First-principles data

* amorphous HfO₂ surface with an OH density of 6.7 nm⁻², reaction [C2H3O2]* + Hf(NEtMe)4 → NEtMe* + [C2H3O2]Hf(NEtMe)3* (Hf(NEtMe)4 = tetrakis(ethylmethylamido)hafnium) at a full inhibitor layer of acetic acid (bound by AcOH + OH* → C2H3O2* + H2O; 6.7 per nm²), less one molecule per cell,, 1.19 nm² cell: HSE06-D3(BJ)//r2SCAN+rVV10 (remark: not checked against measurements; an unconfirmed saddle; one patch of a glass that a learned potential made) apparent activation energy relative to the separated reactants 1.14 eV
* amorphous Si₃N₄ with 4.3×10¹⁴ cm⁻² NH₂ and 4.3×10¹⁴ cm⁻² NH, reaction [C4H10O3Si]H* + MoO2Cl2 → [C4H10O3Si]MoO2Cl* + HCl at a full inhibitor layer of butyltrihydroxysilane (bound by Si(nBu)(OH)3 + NH2* → SiC4H11O3* + NH3; 3.4 per nm²), 1.16 nm² cell: HSE06-D3(BJ)//r2SCAN+rVV10 (remark: not checked against measurements; an unconfirmed saddle; its edge-sharing tetrahedra may be unusually reactive; one patch of a glass that a learned potential made; the slab has a lower form) apparent activation energy relative to the separated reactants 0.09 eV, reaction barrier from the adsorbed state 0.67 eV
* HfSiO₄ in the amorphous state, reaction Hf-O + H2O → Hf-OH + H-O of one molecule with one Hf-O bond, mean over 3 typical bonds: r2SCAN+rVV10 (remark: barely checked against measurements; a learned potential made the glass; probably about 0.2 eV too low, to judge by coupled cluster on molecules; the search is unsure in glasses with a metal; many such bonds gave no path; at some sites the attacked bond doesn't fully break) energy of the transition state with respect to the separated reactants (free molecule and glass) 0.27 eV
* clean Co(0001), reaction [C6H5N]H* + HfCl4 → [C6H5N]HfCl3* + HCl at a full inhibitor layer of aniline (bound by aniline → C6H6N* + ½ H2; 2.0 per nm²), 1.47 nm² cell: r2SCAN+rVV10 (remark: not checked against measurements; from a constrained structure, not a true saddle; the true top may be higher) apparent activation energy relative to the separated reactants -0.33 eV, reaction barrier from the adsorbed state 1.79 eV
* amorphous Ta₂O₅ surface with an OH density of 4.7 nm⁻², reaction [C4H12NSi]* + Ru(tmm)(CO)3 → [C4H12NSi]Ru(tmm)(CO)2* + CO (Ru(tmm)(CO)3 = tricarbonyl(trimethylenemethane)ruthenium) at a full inhibitor layer of bis(dimethylamino)dimethylsilane (bound by SiMe2(NMe2)2 + H* → SiC4H12N* + C2H7N; 3.1 per nm²), 1.27 nm² cell: rev-vdW-DF2//r2SCAN+rVV10 (remark: not checked against measurements; an unconfirmed saddle; one patch of a glass that a learned potential made; the slab has a lower form) apparent activation energy relative to the separated reactants 1.48 eV, reaction barrier from the adsorbed state 1.85 eV
* amorphous Al2O3, reaction Al-O + H2 → Al-H + H-O of one molecule with one Al-O bond, lowest found in a search over such bonds: r2SCAN on r2SCAN+rVV10 geometries (remark: barely checked against measurements; a learned potential made the glass; probably about 0.2 eV too low, to judge by coupled cluster on molecules; the search is unsure in glasses with a metal; includes a lasting rearrangement of the glass) energy of the transition state with respect to the separated reactants (free molecule and glass) 0.66 eV
* clean Mo(110), reaction Hf(NMe2)4 → C8H23HfN4* + H* (by C-H scission; Hf(NMe2)4 = tetrakis(dimethylamido)hafnium) at a full inhibitor layer of aniline (bound by aniline → C6H6N* + ½ H2; 2.6 per nm²), less one molecule per cell,, 1.54 nm² cell: r2SCAN+rVV10 (remark: not checked against measurements) apparent activation energy relative to the separated reactants -0.64 eV, reaction barrier from the adsorbed state 0.47 eV, ΔETS, inhibited minus uninhibited surface, each at its best site 2.60 eV, adsorbed-product state energy with respect to the isolated reactants -1.80 eV
* amorphous fluorinated silicon oxide (SiOF) with 7 at.% fluorine (simulation cell Si₃₆F₈O₆₈), reaction Si-F + HF → Si-F + HF of one molecule with one Si-F bond, at one 1.59 Å bond picked as typical, with the attacked Si bonded to 1 F and 3 O, and the leaving F to 1 Si: PBE0-D3(BJ) on r2SCAN+rVV10 geometries (remark: barely checked against measurements; the glass is a bond-switching model; probably about 0.2 eV too low, to judge by coupled cluster on molecules) energy of the transition state with respect to the separated reactants (free molecule and glass) 1.31 eV, transition-state energy above the molecule's lowest state beside the bond 1.72 eV